Simulation summary

AlMe2Cl adsorbed on bare β-Si3N4(0001), coverage 0.67 per nm², intact
functional: r²SCAN+rVV10
remark: the surface is metastable, as it has a lower form; at best metastable, as a reacted form is lower in r2SCAN+rVV10
shortest interfacial Cl-Si bond, adsorbate Cl to substrate Si: 2.19 angstrom
shortest interfacial C-Si bond, adsorbate C to substrate Si: 1.91 angstrom
shortest interfacial Al-N bond, adsorbate Al to substrate N: 1.79 angstrom
largest Al-Cl bond length change, adsorbed minus free molecule: 0.291 angstrom
largest Al-C bond length change, adsorbed minus free molecule: 0.280 angstrom
largest C-H bond length change, adsorbed minus free molecule: 0.018 angstrom

atomic Cl adsorbed on Si-terminated MnP-type RhSi(011) (axes b < a < c) precovered with 3.8 (Cp) per nm², 1.58 nm² cell
functional: rev-vdW-DF2
remark: the layer rearranges into a higher form than its reference, and a lower one may exist; the search may have missed a lower arrangement of the layer
nearest-neighbour Cl_ads–Si_surf distance: 2.16 angstrom

MoCl5 on dehydrated amorphous SiO2 with strained, exposed Si and 1.4 free OH/nm², coverage 0.69 per nm², intact
functional: r²SCAN+rVV10
remark: one small patch, and a learned potential made the glass; the surface is metastable, as it has a lower form; at best metastable, as a reacted form is lower in r2SCAN+rVV10
shortest interfacial Cl-Si bond, adsorbate Cl to substrate Si: 2.30 angstrom
shortest interfacial Mo-O bond, adsorbate Mo to substrate O: 2.22 angstrom
largest Mo-Cl bond length change, adsorbed minus free molecule: 0.233 angstrom

Cl2 on bare CoSi2(111) terminated by a Si-Co-Si trilayer, coverage 0.91 per nm², reacted: split into 2 × Cl (on Co and Si), 1 Cl-Cl bond opened
functional: RPBE
shortest interfacial Cl-Si bond, adsorbate Cl to substrate Si: 2.19 angstrom

atomic Cl adsorbed on Si-terminated TaSi2(10-12)
functional: rev-vdW-DF2
nearest-neighbour Cl_ads–Si_surf distance: 2.21 angstrom
nearest-neighbour Cl_ads–Ta_surf distance: 2.62 angstrom

atomic Cl adsorbed on Si-terminated tetragonal MoSi2(112)
functional: rev-vdW-DF2
nearest-neighbour Cl_ads–Si_surf distance: 2.11 angstrom